glassy Hf0.54Si0.25Al0.21OxNy (N/(N+O) = 0.3)
functional: r2SCAN+rVV10
remark: a learned potential made the glass; this method failed its lab check; its conductivities tend to be low
thermal conductivity (Allen-Feldman, 100 K): 0.337 W m-1 K-1
thermal conductivity (Allen-Feldman, 150 K): 0.481 W m-1 K-1
thermal conductivity (Allen-Feldman, 200 K): 0.597 W m-1 K-1
thermal conductivity (Allen-Feldman, 250 K): 0.686 W m-1 K-1
thermal conductivity (Allen-Feldman, 400 K): 0.840 W m-1 K-1
thermal conductivity (Allen-Feldman, 500 K): 0.891 W m-1 K-1

glassy S77As23
functional: r2SCAN+rVV10
remark: a learned potential made the glass; this method failed its lab check; its conductivities tend to be low
thermal conductivity (Allen-Feldman, 600 K): 0.172 W m-1 K-1